DFT (r2SCAN) gives F6TaTl (space group Ia-3) a calculated band gap of 5.39 eV.
DFT (r2SCAN) predicts that Be2CaN10OP4Y2 (space group Cmm2) has a mean atomic volume of 10.8 Å³ per atom.
DFT (r2SCAN) gives Ge2LaNi (space group Cmcm) a mean atomic volume of 19.3 Å³ per atom.
DFT (r2SCAN) gives Cl10Cr2F2KTl3V2 (space group P1) an enthalpy of formation of -1.71 eV atom⁻¹.
DFT (r2SCAN) predicts that a (11-20) slab of Al3MnSc2 (space group R-3m) has a surface energy σ of 1.69 J m⁻².
HSEsol predicts that GaINa2O6 (space group P2_1/c) has an enthalpy of formation of -1.23 eV atom⁻¹.
r²SCAN+rVV10, against HSE06's band edges predicts that interstitial Na in FNSi (space group Pca2_1) has an EC − ED of 1.78 eV, an acceptor level above the VBM of 5.54 eV and an ionization energy of the deepest defect level, measured from the nearer band edge of 1.78 eV.
r²SCAN+rVV10 predicts that BeP2Sn (space group I-42d) has a magnetization M of 0.00 Bohr magnetons per atom.
HSE06+D3 gives N71SbW4 (space group P1) an enthalpy of formation of 0.69 eV atom⁻¹.
hybrid DFT (HSE06) gives Ag4AuO32Ru3S8 (space group P-1) a magnetization M of 0.06 Bohr magnetons per atom.
DFT (r2SCAN) gives CMgS2ScTm (space group P3m1) a crystal density of 5.15 g cm⁻³ and a ΔE vs. competing phases of 26 meV/atom.
hybrid DFT (HSE06) gives Ag15AlS16Se8Sn7Tc (space group P1) a calculated band gap of 1.04 eV.
DFT (r2SCAN) predicts that Re2PtC (space group R-3m) has a magnetization M of 0.00 Bohr magnetons per atom.
hybrid DFT (HSE06) predicts that K5(CN2)2(NH2) (space group Pccn) has a calculated band gap of 4.41 eV.
optB86b-vdW gives PaTe3 (space group P2_1/m) a crystal density of 8.04 g cm⁻³ and a density of states at the Fermi energy of 0.86 per eV per atom.
r²SCAN+rVV10 predicts that GeSrTe2 (space group R-3m) has a K0 of 44 GPa.